Crystal & System & Theory & Remark & Lower bound on the base-10 logarithm of the uptake rate on Cu(111) relative to SiO$_2$ at 150 °C & Lower bound on the base-10 logarithm of the uptake rate on Cu(111) relative to SiO$_2$ at 250 °C & Lower bound on the base-10 logarithm of the uptake rate on Cu(111) relative to SiO$_2$ at 350 °C & Upper limit of the log10 uptake-rate ratio Cu(111)/SiO$_2$ at 150 °C & Upper limit of the log10 uptake-rate ratio Cu(111)/SiO$_2$ at 250 °C & Upper limit of the log10 uptake-rate ratio Cu(111)/SiO$_2$ at 350 °C \\
\hline
bare Cu(111) as against amorphous SiO$_2$ with 4.1 × 10¹⁴ OH/cm² & initial uptake of (1,3-cyclohexadiene)(methylcyclopentadienyl)iridium with no inhibitor, under 10 Pa of precursor & transition-state theory on optB88-vdW//r2SCAN+rVV10 (no better than guessing on published processes) & r2SCAN+rVV10 missed its lab check on sticking probabilities; first steps on ideal surfaces, not a film's selectivity; one patch of a glass that a learned potential made; the limits are for a further step that takes 1 s or no time; the slab has a lower form; this approach missed its lab check on selectivity & -5.4 & -4.3 & -4.4 & -2.5 & -0.1 & 2.5 \\